When a 3-atom Nb cluster on θ-TaN(0001) with a full layer of NH in the sites of the next N (lowest heaped or upright form) is calculated with DFT (PBEsol) (remark: an idealized termination), the shortest Nb-Nb bond length in the cluster is 2.58 angstrom, the nearest-neighbour distance to surface N is 2.06 angstrom, the cluster net charge from Bader analysis is 1.76 e, the net spin magnetization of the cluster by Hirshfeld partitioning is 2.5 μ_B and the cluster–support adhesion energy, E_adh (gas-phase cluster fixed in the adsorbed geometry as reference, positive for binding) is 7.14 eV. We ran DFT (PBEsol) on Nb_5 adsorbed on pristine β-Mo2N(001) (lowest flat-lying form) and found that its shortest Nb-Nb bond length in the cluster is 2.52 angstrom, its nearest-neighbour distance to surface N is 2.00 angstrom, its cluster net charge from Bader analysis is 1.43 e, its net spin magnetization of the cluster by Hirshfeld partitioning is 0.0 μ_B and its cluster–support adhesion energy, E_adh (gas-phase cluster fixed in the adsorbed geometry as reference, positive for binding) is 19.19 eV. When Nb cluster with 5 atoms on Ti(0001) (lowest heaped or upright form) is calculated with DFT (PBEsol) (remark: the program warned about an electronic state; the slab's magnetism may be an artefact), the shortest Nb-Nb bond length in the cluster is 2.50 angstrom, the nearest-neighbour distance to surface Ti is 2.41 angstrom, the net spin magnetization of the cluster by Hirshfeld partitioning is 0.0 μ_B and the cluster–support adhesion energy, E_adh (gas-phase cluster fixed in the adsorbed geometry as reference, positive for binding) is 17.24 eV.